CoIrSb2O8 (P-1, triclinic), +1.5% biaxial strain in the (010) plane by r²SCAN → lattice strain Δd/d0 of the (010) planes -0.817 %